DFT results

DFT (r2SCAN) gives Re3Pt4 (P63/m) a bulk modulus of 310 GPa.
r2SCAN+rVV10 predicts that PbHg6Al8Te20 (C2) has an energy of formation of -0.3 eV/atom.